Calculated properties

Sc6Pt5Ga [P2/m] | r2SCAN | imaginary part of the dielectric constant due to interband transitions at 0.5 eV 69 | imaginary part of the dielectric constant due to interband transitions at 0.75 eV 41 | imaginary part of the dielectric constant due to interband transitions at 1 eV 28 | imaginary part of the dielectric constant due to interband transitions at 1.25 eV 15 | imaginary part of the dielectric constant due to interband transitions at 1.5 eV 11 | imaginary part of the dielectric constant due to interband transitions at 2 eV 7.6
Tl5LaSe4 [C2/m] | r²SCAN+rVV10 | b-axis electron effective mass 0.24 mₑ | electron effective mass along a direction 19° from the reciprocal axis c* 0.25 mₑ | electron effective mass m_e* at 19° from a 0.66 mₑ
AuCH5SBr3 [P1] | r²SCAN+rVV10 | PDOS(E_F) of gold 5d orbitals per eV per atom of Au 0.15 | PDOS(E_F) of carbon 2p orbitals per eV per atom of C 0.00 | PDOS(E_F) of hydrogen 1s orbitals per eV per atom of H 0.00 | PDOS(E_F) of sulfur 3p orbitals per eV per atom of S 0.001 | PDOS(E_F) of bromine 4p orbitals per eV per atom of Br 0.099
YTi4Co5 [P4/mmm] | r2SCAN | real relative permittivity (n² − k²) at 633 nm 12 | imaginary permittivity ε″ at 633 nm 21